Q: What does r²SCAN+rVV10 give for Ba₃In₄Bi₂ (C2/m)?
A: The lightness (L*) is 77, the a* is -1, the b* value is -1 and the CIELAB chroma is 1.

Task: estimate the r²SCAN result for Ca₂Cu₁₇ (R-3m).
Answer: lightness (L*) 82, a* 5, b* value 3 and CIELAB chroma 6